RPBE//r2SCAN+rVV10 run on initially bare Al(110), after adsorbing 13.3 Cl per nm², removal of one surface atom as AlCl3(g), 0.90 nm² cell (remark: not checked against measurements; a rebuilt layer, which a real surface needn't reach; an upper bound) finished: lowest-energy removal cost among the sites examined, any ligands taken off the surface = -0.16 eV
r2SCAN ΔSCF on r2SCAN+rVV10 geometries run on (0001) face of ruthenium with 25% of its hcp hollows filled by oxygen in a 2×2 superstructure, surface O atom (bonded to 3 Ru, and to Zr of the adsorbate; 0.2 Å above the adsorbate-free surface's top heavy atom) beside intact adsorbed ZrCl4, adsorbed at a surface density of 0.99 × 10¹⁴ per cm² (remark: its lab check passed, but had no case like this) finished: oxygen 1s electron binding energy below the Fermi level after calibration against a single experimental peak = 530.78 eV